First-principles data

[r2SCAN+rVV10] adsorbate-free cubic-phase TaN(100) with structural distortion, C atom (bonded to O and W; one of 4 alike) of intact adsorbed W(CO)6, adsorbate coverage of 0.65 per nm² (remark: the thin slab distorts; the surface is metastable, as it has a lower form; a lower magnetic state wasn't used): bond length C-O = 1.15 Å, bond length C-W = 2.02 Å, height above the adsorbate-free surface's top heavy atom = 3.8 Å
[CCSD(T)//ωB97X-D3(BJ)] gas-phase dissociative electron attachment e⁻ + InMe(OSiMe3) → In(OSiMe3) + CH3⁻ (remark: not checked against measurements): thermochemical threshold energy at 0 K = 0.44 eV
[HISS + one-dimensional multiphonon theory with HSE06 coupling] beta-gallia in C2/m, #12, gold at the gallium position, 6-coordinate Ga site, mean Ga–O bond length 2.00 Å, spin-only moments 0 μB (charge 0) and 1 μB (charge -1) (remark: the host also self-traps holes; from an extrapolated curve; other routes probably dominate; such values missed their lab check badly, and real capture can be far faster): direct multiphonon capture cross-section at 300 K (hole capture at charge -1) = 3e-24 cm²
[DFT (r2SCAN)] tetragonal silicon dioxide in P41212, #92, (001) slab, α-cristobalite structure, 20.7 Å slab, cut between atomic planes 0.79 Å apart, with O outermost on both sides, reconstructed in a cell of 4.97 × 9.94 Å (remark: may depend on the slab's thickness; the slab may have begun to change phase, so it may depend on the thickness; may be a surface state): depth of the highest filled level below the vacuum level = 8.44 eV
[r2SCAN+rVV10] amorphous HfO2 slab bearing 6.7 OH per square nanometer of surface, band of the bend of OH bonded to two Hf (mixed with the symmetric Hf-O stretch of OH bonded to two Hf; the 6th highest in wavenumber of 6 such; 2 modes per cell), cell area 1.2 nm² (remark: one small patch, and a learned potential made the glass; less sure, as it couples to atoms that were held): share of the named motion in the band = 45 %
[DFT (r2SCAN)] cubic titanium mononitride in Fm-3m, #225, (100) cleavage with Ta replacing Ti atoms at the fracture plane, Ta sheet, 2.79 per nm² or 1 per 4 primitive cells of the plane, charge-balanced cell, cut between atomic planes 2.12 Å apart, Ti and N outermost on either side, Ta still inside the crystal prior to cleavage: Bader charge of Ta = 2.12 e, shortest Ta-N distance = 2.138 Å, expansion normal to the sheet = 0.07 Å
[HSE06 on r2SCAN geometries] amorphous ternary oxide containing gallium and zinc in a mole ratio of 1 to 5, O atom (bonded to 2 Ga and 1 Zn; 2.70 Å from the defect) at an O vacancy holding one H (charge +1; as H on metal; the missing O was bonded to 2 Ga and 1 Zn; nearest metals Ga at 1.9 Å, Ga at 2.0 Å, Zn at 2.6 Å, Zn at 3.0 Å and Zn at 3.4 Å) (remark: such values missed their lab check; a learned potential made the glass): quadrupole coupling C_Q of ¹⁷O = 5.22 MHz
[PBEsol with a finer k-mesh on r2SCAN+rVV10 geometries] shorted FeCAP made of (001)-oriented Pca21 HfO2 and (111)-oriented, carbon-terminated TaC electrodes, 8 cation planes thick, rock-salt TaC strained to fit the film, single domain, polarization counted from cubic fluorite (remark: the same calculation in HSE06 missed its lab check; an electrode reconstructed; an interface reacted): electron barrier (interface that the polarization points toward) = 3.12 eV, hole barrier (interface that the polarization points toward) = 1.39 eV
[LAK ΔSCF on r2SCAN geometries] amorphous ternary oxide containing gallium and zinc in a mole ratio of 1 to 2, random atom, pristine (remark: not checked against measurements; a learned potential made the glass): core-level Ga 2p binding-energy shift (relative to its element's mean in the defect-free film, mean over 14 sites) = -0.06 eV, core-level Ga 2p binding-energy shift (relative to its element's mean in the defect-free film, lowest of 14 sites) = -0.62 eV, core-level Ga 2p binding-energy shift (relative to its element's mean in the defect-free film, highest of 14 sites) = 0.48 eV, scatter (1σ) of the core-level Ga 2p binding-energy shift (over 14 sites) = 0.32 eV, core-level O 1s binding-energy shift (relative to its element's mean in the defect-free film, mean over 56 sites) = 0.01 eV, core-level O 1s binding-energy shift (relative to its element's mean in the defect-free film, lowest of 56 sites) = -0.83 eV
[ωB97X-D3(BJ)] HfF4 + Ga(CH3)3 → Hf(CH3)F3 + Ga(CH3)2F (gas-phase ligand exchange): Hf-C distance (new bond in the first product) = 2.20 Å, Hf-C Mayer bond order (new bond in the first product) = 1.03, Hirshfeld charge on the Hf in the first product = 0.97 e, Ga-F distance (new bond in the second product) = 1.78 Å, Ga-F Mayer bond order (new bond in the second product) = 0.93, Hirshfeld charge on the Ga in the second product = 0.59 e
[r2SCAN+rVV10//rev-vdW-DF2] reaction Ni(iPr-amd)2* → Ni(iPr-amd)* + iPr-amd* on Ni/Si-terminated NiSi(111), iPr-amd: N,N'-diisopropylacetamidinate (remark: the same calculation in rev-vdW-DF2 missed its lab check; the surface itself rearranges; no saddle was found on the path): energy of the proposed path's top above the adsorbed reactant = 0.92 eV, energy of the proposed path's top relative to the gas-phase reactant = -2.96 eV
[r2SCAN ΔSCF on r2SCAN+rVV10 geometries] OH-terminated m-ZrO2(-111) (4.5 bridging OH nm⁻²), O atom (in C12H10Co2O6; bonded to C, and to Zr of the surface) of reacted dicobalt hexacarbonyl tert-butylacetylene (rearranged), adsorbate coverage of 0.75 per nm² (remark: its lab check passed, but had no case like this; other products may be lower): core-level O 1s binding energy (from the vacuum level of the adsorbate-free surface, calibrated to one measured line) = 536.35 eV, core-level O 1s binding-energy shift (relative to the substrate's own line) = 1.69 eV, initial-state part of the O 1s shift (relative to the substrate's own line) = 1.31 eV, final-state (screening) part of the O 1s shift (relative to the substrate's own line) = 0.38 eV
[DFT (LDA)] (P, N) co-doped anatase TiO2 (1 P_Ti + 1 N_O in 16 f.u.), most stable of the configurations tested, unstressed (remark: the same calculation in r2SCAN+rVV10 missed its lab check; the rutile cell is partly reconstructed; the rutile cell can't hold a distortion that may lower it; these methods wrongly put other TiO2 phases below rutile): energy relative to the rutile phase = -46.5 meV per formula unit
[r2SCAN+rVV10] La-doped layered hexagonal Zn0.67Mg0.33O with charge-compensating cation vacancies (La on 4.17%, vacancies on 2.08% of cation sites), layers held flat, fully relaxed, single Zn29Mg16La2O48 SQS: effective coordination number of Zn = 4.5, mean bond length of Zn = 2.034 Å, effective coordination number of Mg = 4.7, mean bond length of Mg = 2.030 Å, effective coordination number of La = 4.9, mean bond length of La = 2.307 Å
[PBEsol on HSE06 geometries] cubic diamond (carbon), aluminum–vacancy pair, charge 0, spin 1/2, about Cs symmetry, nucleus: C with 3 C at 1.51 to 1.52 Å and 1 Al at 2.06 Å, with the most spin: isotropic ¹³C hyperfine coupling a = 75.8 MHz, axial ¹³C hyperfine coupling b (A∥ = a + 2b) = 26.6 MHz, net spin on the atom (in its Voronoi cell) = 0.238 electrons
[DFT (r2SCAN)] orthorhombic titanium disilicide in Cmcm, #63, iridium diffusion via vacancies, substituting for Ti, with an Ti vacancy partner, cell setting a < c < b: Bader charge of Ir (in the lowest state) = -1.83 e, magnetic moment of Ir (in the lowest state) = 0 μB, relaxation volume (in the lowest state) = -2.0 Å³, shortest Ir-Si distance (in the lowest state) = 2.38 Å
[r2SCAN+rVV10] single tin adatom supported on monolayer SnS2 in the 1T phase (remark: may depend on the cell and k-mesh): distance to the nearest S atom (at the easiest hop's saddle) = 2.56 Å, height above the clean surface's outermost atom (at the easiest hop's saddle) = 1.79 Å, Bader charge (at the easiest hop's saddle) = 0.89 e, magnitude of its Hirshfeld spin moment (at the easiest hop's saddle) = 0.34 μB
[rev-vdW-DF2] CHCC(CH)O(ads) on Ir(100) (remark: this method missed its lab check): formation energy (against CH4(g), H2O(g) and H2(g)) = 3.83 eV
[DD-r2SCAN] diamond cubic Si in Fd-3m, Tc on Si's site, net spin 2 μB at charge +1 and 1 μB at charge 0: mass-weighted displacement ΔQ between the charge states (+1/0) = 0.69 amu^½ Å, largest displacement of an atom between the charge states (+1/0) = 0.05 Å
[LAK on r2SCAN geometries] lead-doped 4H-SiC (P6_3mc) containing 3.0×10²¹ cm⁻³ of substitutional Pb_C (6.25% of that sublattice), dopants: neutral and periodic, site: hexagonal, neighbors: 4 Si, lattice: undoped r2SCAN, site symmetry: 3m, SOC: off (remark: not checked against measurements; the structure may be peculiar to so small a cell; another form is close in energy, and other methods may prefer it; the doped cell is a semimetal): shift of the valence band edge on doping (aligned at the host's cores) = -0.343 eV, spectral weight kept by the valence band edge = 70 %, share of the valence band edge on Pb = 0.4 %
[HSE06 on r2SCAN geometries] amorphous Ga-Zn oxide (Ga:Zn = 2:1), O atom (bonded to 1 Ga and 2 Zn at 1.79 to 1.98 Å), defect-free, quenched sample 7 (remark: such values missed their lab check; a learned potential made the glass): quadrupole coupling C_Q of ¹⁷O = -4.60 MHz
[hybrid DFT (HSE06)] oxygen vacancy near the GeO2/Ge(001) interface, within a-GeO2, 0.4 Å beyond interface 1, first shell of 2 Ge (remark: one site in one model; one charge is only metastable; not converged with the cell's size; this method missed its lab check): transition level above valence band of amorphous GeO2 (+2/0) = 3.25 eV, transition level below conduction band of amorphous GeO2 (+2/0) = 1.94 eV
[r2SCAN+rVV10] Sr-doped zinc-blende Zn0.67Mg0.33O (4.17% of cations replaced), fully relaxed, single Zn30Mg16Sr2O48 SQS: effective coordination number of O = 3.9, mean bond length of O = 1.974 Å
[r2SCAN+rVV10//rev-vdW-DF2] elementary step SiCl2CH3* → SiClCH3* + Cl* on the Si-terminated (210) surface of HfSi (cell with b < c < a) (remark: not checked against measurements): reaction energy (each species adsorbed separately) = -0.25 eV